Simulation summary

With r2SCAN, we obtain for PtSiCSn [No. 25] a density of 8.548 g/cc, an average nearest-neighbor distance ⟨dNN⟩ of 2.162 Å, a unit cell dimension a of 3.333 Å, a lattice constant b of 3.530 Å, a lattice parameter c of 11.69 Å and a mean distance between the platinum site and the 8 closest atoms of 2.923 Å. With PBEsol, we obtain for Sn2Mg3Se2Te3 [No. 12] a density of 5.439 g/cc, an average nearest-neighbor distance ⟨dNN⟩ of 2.863 Å, a unit cell dimension a of 13.87 Å, a lattice constant b of 4.197 Å, a lattice parameter c of 10.32 Å and a lattice angle β of the conventional cell of 120.1 deg. With PBEsol, we obtain for Ir3SmB [No. 221] (+1.5% biaxial strain in the (001) plane) a density of 16.10 g/cc, an average nearest-neighbor distance ⟨dNN⟩ of 2.285 Å, a smallest first-neighbour distance of boron of 2.085 Å, a maximum first-shell B–neighbour separation r_max of 2.136 Å and a strain perpendicular to the (001) plane of -0.909 %. Calculations on ScCs3F6 [No. 225] with HSE06 yield a density of 4.057 g/cc, an average nearest-neighbor distance ⟨dNN⟩ of 2.391 Å, a unit cell dimension a of 9.701 Å and an average first-shell bond length around the Cs site of 3.327 Å. With HSE06, we obtain for CdMg2CaTe3Se [No. 63] a density of 5.109 g/cc, an average nearest-neighbor distance ⟨dNN⟩ of 2.912 Å, a unit cell dimension a of 11.94 Å, a lattice constant b of 8.498 Å and a lattice parameter c of 8.493 Å. Calculations on BiSnAu [No. 215] with r2SCAN yield a density of 10.70 g/cc, an average nearest-neighbor distance ⟨dNN⟩ of 2.916 Å, a unit cell dimension a of 6.881 Å and a mean distance between the gold site and the 8 closest atoms of 2.984 Å. With PBEsol, we obtain for LuMg3Te4 [No. 65] a density of 5.928 g/cc, an average nearest-neighbor distance ⟨dNN⟩ of 2.969 Å, a unit cell dimension a of 8.552 Å, a lattice constant b of 11.96 Å, a lattice parameter c of 4.153 Å and a mean distance between the lutetium site and the 6 closest atoms of 3.012 Å. With r2SCAN+rVV10, we obtain for Ge2Sb2Se5 [P-3m1] (P-3m1 order with 43% unlike pairs) a density of 5.749 g/cc, an average nearest-neighbor distance ⟨dNN⟩ of 2.751 Å, a unit cell dimension a of 3.976 Å and a lattice parameter c of 33.06 Å.